{"compound": "LiTi4MnBi2", "space_group": "I4/mcm", "method": "DFT-r2SCAN", "volume [Å³/atom]": 18.4}
{"compound": "CaGe2P2", "space_group": "#166", "method": "DFT-r2SCAN", "magnetic moment [μB/atom]": 0.00}
{"compound": "SrSiF6", "space_group": "Fm-3m", "method": "PBE0", "volume [Å³/atom]": 17.3}
{"compound": "thallium niobium telluride (Tl3NbTe4)", "space_group": "#121", "method": "r2SCAN+rVV10", "formation energy [eV/atom]": -0.26}